Calculated properties

compound; space group; method; unscreened plasma energy of free electrons [eV]; least unscreened plasma energy over polarisations [eV]; lowest plasmon [eV]; plasmonic quality −ε1/ε2 at 633 nm; sunlight absorbed by an opaque piece [%]; daylight through a 10 nm film [%]
ScCu2Zn2Ga2; C2/m; r2SCAN; 5.20; 4.63; 14.13; 0.23; 35; 23
In₃La; No. 139; r2SCAN; 4.26; 4.15; 11.74; 0.69; 30; 20